Simulation summary

Task: estimate the r2SCAN+U result for VMnF6 (space group #148).
Answer: ρ 3.47 g/cm3 and E_hull (compound itself excluded from the hull) -35 meV/atom

Task: estimate the DFT-PBE result for HfCs2Te3 (space group #12).
Answer: ρ 4.45 g/cm3 and cohesive energy per atom 3.52 eV/atom